Calculated properties

| crystal | space group | system | functional | remark | maximum zone-center phonon frequency (no LO-TO splitting) [cm^-1] |
|---|---|---|---|---|---|
| Y2Ni2Sn | Immm | - | DFT (r2SCAN) | without LO-TO splitting | 203 |
| TiAuIn2 | P4/mmm | uniaxial strain ε = -1.2% along [001] | PET-OMat-S (machine-learned potential) | without LO-TO splitting | 214 |